Computed values

1. ordered CuIn0.5Ga0.5Se2 (I-4, #82): DFT-HSE06 calculated band gap 1.08 eV
2. Hg2Mg4SeTe5 (P3m1), +1.6% uniaxial strain along [11-20]: PET-OMat-S (machine-learned potential) energy relative to the unstrained structure 0.886 meV atom⁻¹, longitudinal stress in uniaxial tension (+) or compression (−) 0.524 GPa
3. ordered Ga0.4Al0.6P (C2, #5): BEEF-vdW calculated band gap 1.88 eV
4. Ag1 Cu1 (P63/mmc, #194): DFT-r2SCAN calculated band gap 0.00 eV